Task: estimate the GW (G0W0 from PBE) result for B1 ZnO (uniaxial [110] strain of +2%, laterally clamped).
Answer: calculated E_g 2.16 eV
In the lab, unstrained ZnO (P63mc) shows a band gap of 3.3 eV (298 K).